DFT results

Compound & Space group & Case & Theory & Formation energy per atom [eV/atom] & expt. \\
\hline
Ba$_8$V$_7$O$_{22}$ & C2/m, #12 & - & r2SCAN+U & -2.96 & - \\
Fe$_3$Pd$_4$Cu & P4/mmm, #123 & - & DFT (r2SCAN) & -0.12 & - \\
Li2MnGeO4 & Pmn21 & - & r2SCAN+U & -2.18 & - \\
TiTa$_4$ & C2/m, #12 & - & DFT (r2SCAN) & 0.04 & - \\
KMgH3 & Pm-3m & - & DFT (r2SCAN) & -0.36 & - \\
Tm2Pd2In & P4/mbm & - & DFT (r2SCAN) & -0.96 & - \\
V$_2$SnC MAX phase & P6$_3$/mmc, #194 & - & DFT (r2SCAN) & -0.39 & - \\
Co8N & Fm-3m & - & DFT (r2SCAN) & 0.08 & - \\
Cr$_3$Pt & Pm-3n, #223 & - & DFT (r2SCAN) & -0.15 & - \\
ordered ZnSn$_{0.5}$Si$_{0.5}$As$_2$ & I-4, #82 & - & r2SCAN+rVV10 & -0.25 & - \\
orthorhombic tungsten phosphide & - & - & DFT (r2SCAN) & -0.39 & - \\
Cu5FeO8 & F-43m & - & r2SCAN+U+rVV10 & -0.81 & - \\
Ga$_2$Hf$_5$N$_3$ & R-3m, #166 & - & DFT (r2SCAN) & -1.34 & - \\
Heusler Pd$_2$MnAl & Fm-3m, #225 & - & DFT (r2SCAN) & -0.72 & - \\
SmHI2 & P63/mmc & - & rev-vdW-DF2 & -1.27 & - \\
Na$_3$BiO$_4$ & P2/c, #13 & - & DFT (r2SCAN) & -1.54 & formation enthalpy = -288 kcal/mol (298 K) \\
Cs$_2$Ca$_3$I$_8$ & P-1, #2 & no spin & r2SCAN+rVV10 & -1.81 & - \\
Fe$_3$Co$_3$Ga$_2$ & Pmmm, #47 & - & DFT (r2SCAN) & -0.16 & - \\
Co8H & R-3m & - & DFT (r2SCAN) & 0.03 & - \\
parawollastonite (calcium metasilicate) & - & - & DFT (r2SCAN) & -3.28 & CaSiO3 (wollastonite, P-1): formation enthalpy = -1631.5 kJ/mol (298 K, assessed for consistency with phase equilibria) \\
HfVMo & Imma, #74 & - & DFT (r2SCAN) & -0.14 & - \\
Ta2V3Si & P63/mmc & - & DFT (r2SCAN) & -0.37 & - \\
strontium gallium tantalate & I4/m, #87 & - & DFT (r2SCAN) & -3.05 & - \\
Sb$_3$O$_4$F & P2/c, #13 & - & r2SCAN+rVV10 & -1.62 & - \\
Fe$_2$Si$_3$ & P-3m1, #164 & - & DFT (r2SCAN) & -0.17 & - \\
Sc$_5$O$_7$ & P-1, #2 & - & DFT (r2SCAN) & -3.64 & - \\
TiMn$_6$Al$_5$ & Immm, #71 & - & DFT (r2SCAN) & -0.23 & - \\
Ba$_3$NiO$_4$ & Pnnm, #58 & - & hybrid DFT (HSE06) & -2.08 & - \\
Ti2GeN & P63/mmc & - & DFT (r2SCAN) & -1.30 & - \\
BaCdOSe & P6$_3$mc, #186 & - & DFT (r2SCAN) & -1.88 & - \\
MgZn$_2$Te$_3$ & Cc, #9 & - & hybrid DFT (HSE06) & -0.75 & - \\
CrSi2-type tantalum digermanide & - & - & DFT (PBEsol) & -0.32 & - \\